Calculated properties

Q: What does HSE06 ΔSCF on r2SCAN+rVV10 geometries give for a surface In atom (bonded to 4 O, and to 2 F of the adsorbate; 1.0 Å below the adsorbate-free surface's top heavy atom) beside reacted WF6 (split into F5W (on In and O) and F (on In)) on bare bixbyite In2O3(111) (coverage 0.56 per nm²) (remark: its lab check passed, but had no case like this; its calibration, in a metal, may not carry over; other products may be lower)?
A: The In 3d5/2 binding energy (referenced to the vacuum level of the adsorbate-free surface, calibrated to one measured line) is 449.83 eV.